DFT results

With DFT-LDA, we obtain for AsO8SbScY (#119) (remark: doubtful: it includes the strain energy of another functional's geometry) a ΔE_mix vs. I-4m2 YScAs2O8 and I-4m2 YScSb2O8 of -8.070 meV per atom.